Simulation summary

According to PBEsol, the (11-20) surface plane of NiTeSe (#156) (5.6 Å thick) has a density of states within about 0.2 eV of the Fermi level of 0.697 states/eV per atom.

At the HSE06@PBE level, the (11-20) surface plane of Al2CTe (#160) (9.2 Å thick) shows a calculated smallest direct gap of 1.358 eV.

At the PBE+D3(BJ) level, a 2D sheet of Sn2GeSe6 (#162) (1 monolayer) shows a formation energy of -0.19 eV per atom.

At the SevenNet-l3i5 (machine-learned potential) level, the (11-20) surface plane of HfMoN2 (#187) (8.9 Å thick) shows a surface energy of 1.49 J/m².

According to PBE, MgAg2Al (#225) has a density of states within about 0.4 eV of the Fermi level of 0.237 states/eV per atom.

According to PBEsol, the (110) surface plane of molybdenum tetraboride (#71) (7.6 Å thick) has a surface energy of 2.30 J/m².

According to r2SCAN+SOC, the (11-20) surface plane of WMo2C3 (#187) (7.2 Å thick) has a work function of 4.40 eV.

According to LDA, Bi2Sb2S3TeSe2 (Pm) (remark: doubtful: it includes the strain energy of another functional's geometry) has a formation energy of -0.32 eV per atom.